Simulation summary

Q: What does DFT (r2SCAN) give for Ni4La11Ge6 [C2/m, No. 12]?
A: The mean Bader atomic volume of lanthanum is 25.7 Å^3, the mean Bader atomic volume of nickel is 18.6 Å^3 and the mean Bader atomic volume of germanium is 32.9 Å^3.

Q: What does DFT (r2SCAN) give for Rh6SiB3 [P21/m, No. 11]?
A: The mean Bader atomic volume of rhodium is 14.9 Å^3, the mean Bader atomic volume of silicon is 9.4 Å^3 and the mean Bader atomic volume of boron is 6.8 Å^3.

Task: estimate the DFT (r2SCAN) result for Zn2SrBaGe2 [P-3m1, No. 164].
Answer: mean Bader atomic volume of barium 28.6 Å^3, mean Bader atomic volume of strontium 20.1 Å^3, mean Bader atomic volume of zinc 21.2 Å^3 and mean Bader atomic volume of germanium 32.4 Å^3

Task: estimate the r²SCAN+rVV10 result for K4InI5 [R-3m].
Answer: mean Bader atomic volume of potassium 22.9 Å^3, mean Bader atomic volume of indium 33.2 Å^3 and mean Bader atomic volume of iodine 60.5 Å^3

Task: estimate the DFT (r2SCAN) result for CaMo6S8 [R-3].
Answer: mean Bader atomic volume of calcium 14.2 Å^3, mean Bader atomic volume of molybdenum 13.2 Å^3 and mean Bader atomic volume of sulfur 23.4 Å^3

Q: What does r²SCAN+rVV10 give for Ba2Zn2As3 [C2/m]?
A: The mean Bader atomic volume of barium is 27.1 Å^3, the mean Bader atomic volume of zinc is 16.3 Å^3 and the mean Bader atomic volume of arsenic is 32.1 Å^3.

Q: What does DFT (r2SCAN) give for SnFr2O3 [Cmcm, No. 63]?
A: The mean Bader atomic volume of francium is 35.8 Å^3, the mean Bader atomic volume of tin is 12.3 Å^3 and the mean Bader atomic volume of oxygen is 17.1 Å^3.

Task: estimate the DFT (r2SCAN) result for Ti5Mo [P-1].
Answer: mean Bader atomic volume of titanium 15.4 Å^3 and mean Bader atomic volume of molybdenum 24.0 Å^3